First-principles data

* Ru3Ir in P63/mmc, (10-10) surface, 9.3 Å film: HISS computed energy gap 0.0 eV
* Y6P5As in C2/m: PBEsol density of states within about 0.4 eV of the Fermi energy 0.117 states/eV per atom
* BeZn3S4 in P-43m: HSE06 B0 80 GPa
* BaVNiP2 (barium vanadium nickel phosphide) in I-4m2, (100) surface plane, 3.9 Å thick film: PBEsol electron affinity 3.9 eV
* MgLaNi2P2 (magnesium lanthanum nickel phosphide) in P-3m1, (11-20) surface plane, 4.0 Å thick film: LDA density of states within about 0.2 eV of the Fermi energy 0.564 states/eV per atom
* Ta2WMoS8 (tantalum tungsten molybdenum sulfide) in P3m1, neutral molybdenum on the tantalum site (site 1 of 2), calculated in a cell of 48 atoms: r2SCAN+D3(BJ) mean outward displacement of first-shell atoms from the defect site -0.025 Å, maximum host-atom displacement 0.031 Å
* V-Au compound V8Au in I4/mmm, (110) surface plane, 18.8 Å thick film: rev-vdW-DF2 (remark: doubtful: it includes the strain energy of another functional's geometry) surface energy per unit area 3.2 J m-2
* Ba2VO4 (barium vanadium oxide) in Fmmm: r2SCAN maximum site-projected spin moment 0.975 μB
* Ga6NSbP2As2 in Pm: r2SCAN mean bond length at the P site for 4-fold coordination 2.360 Å, mean bond length at the Sb site for 4-fold coordination 2.555 Å
* Cd6S5Se in P-4m2, mercury at the cadmium position (site 1 of 3), 1 of 12 replaced: HSE06 (remark: doubtful: it includes the strain energy of another functional's geometry) ΔE_sub 1.1 eV
* Ti4CuSi4 (titanium copper silicide) in C2/m, (010) surface plane, 5.4 Å thick film: HSE06 (remark: doubtful: it includes the strain energy of another functional's geometry) surface energy per unit area 2.6 J m-2
* lithium aluminum selenide(010) slab in Pna2_1, 12.4 Å thick film: PET-OMAD-S+D3(BJ) (machine-learned potential) surface energy per unit area 0.7 J m-2
* SnGe4Se2Te3 in R3m, antimony at the selenium position (site 1 of 2), 1 of 8 replaced: r2SCAN lattice constant a 4.123 Å, unit-cell parameter c 55.21 Å, average distance from the dopant site to its 6 nearest neighbors 2.922 Å, volumetric strain based on volume per atom -0.296 %
* IrSF, lead at the iridium position in a sheet, 1 of 12 replaced: HSE06 (remark: doubtful) electron affinity 5.6 eV
* orthorhombic indium monosulfide, rhodium at the indium position, dopant: Rh, 12.5%: PBEsol lattice constant a 3.832 Å, b-axis lattice constant 11.31 Å, unit-cell parameter c 3.841 Å, average distance from the dopant site to its 4 nearest neighbors 2.428 Å, volumetric strain based on volume per atom -9.850 %
* Ru-Ni-Cu-Al compound RuNiCuAl2 in I4mm, (100) surface plane, 5.9 Å thick film: HSE06 (remark: doubtful: it includes the strain energy of another functional's geometry) surface energy per unit area 2.4 J m-2
* Mg2MnIBr5 in Cm: HSE06 magnetization M 0.6 Bohr magnetons per atom
* V-Mo-Pt-Pd compound VMoPt12Pd2 in I4/mmm: LAK (remark: doubtful: it includes the strain energy of another functional's geometry) formation energy -0.2 eV atom⁻¹
* Ba-Ag-Ga compound BaAgGa3 in I4mm, neutral gallium on the silver site, calculated in a cell of 25 atoms: r2SCAN density of states within about 0.4 eV of the Fermi energy 0.394 states/eV per atom
* Sc2Zr2N3 (scandium zirconium nitride), (001)-oriented slab, roughly 11 angstroms thick, using the ordered phase's crystallographic axes, outermost zirconium atoms replaced by tin: HSE06 density of states within about 0.2 eV of the Fermi energy 0.292 states/eV per atom
* Mg-Au-Sn compound Mg2Au4Sn in C2/m, silver at the gold position (next to 8 Au and 6 Mg), 1 of 24 replaced: PBEsol (remark: doubtful) density of states within about 0.4 eV of the Fermi energy 0.306 states/eV per atom
* Ca-Rh-In compound CaRhIn4 in Pmma, lead at the indium position (next to 2 Ca, 8 In and 2 Rh), 1 of 16 replaced: PBEsol density of states within about 0.4 eV of the Fermi energy 0.271 states/eV per atom
* ferberite (iron tungstate), (001) surface plane, 4.9 Å thick film: r2SCAN maximum site-projected spin moment 3.360 μB
* CaSnSeS in I-4m2: PBEsol+D3(BJ) polycrystalline shear modulus in the Voigt-Reuss-Hill approximation 32.41 GPa, VRH Young's modulus 83.00 GPa, highest zone-center phonon frequency of the computed cell 250.2 cm-1, alloy formation enthalpy from the P4/mmm parent compounds CaSnS2 and CaSnSe2 9.702 meV atom⁻¹, Hill-averaged Poisson ratio 0.280, vL (polycrystal) 4.769 km s⁻¹
* HfZrTi6Ge4 (hafnium zirconium titanium germanide) in Amm2: r2SCAN B0 134 GPa
* Sc6Te5BrS6 in Imm2, pair in the middle configuration: HSE06 density of states within about 0.4 eV of the Fermi energy 0.250 states/eV per atom
* Cs2Ga2As2O, (110)-oriented slab, ca. 8 Å thick, in the ordered crystal's own setting: PBEsol computed direct gap Eg,dir 1.382 eV
* sodium nickel oxide(010) slab in P2_1/c, 4.5 Å thick film: r2SCAN average distance from each atom to its closest neighbor 1.970 Å, slab thickness between the outermost nuclei 3.381 Å, shortest interatomic distance 1.832 Å
* CdC4N2H4Cl2 in C2/m, bromine at the chlorine position, 1 of 4 replaced: LDA ΔE_sub 0.3 eV
* GaAl2P3 in P63mc, neutral P vacancy (next to 3 Al and 1 Ga), 36-atom cell: r2SCAN net spin magnetic moment per cell 1 μB, maximum site-projected spin moment 0.137 μB
* TlSbO4(010) slab in Cmmm, 10.8 Å thick film: r2SCAN surface energy per unit area 0.5 J m-2
* V-Rh-Ga compound V6RhGa in Pm-3: optB88-vdW density of states within about 0.4 eV of the Fermi energy 1.153 states/eV per atom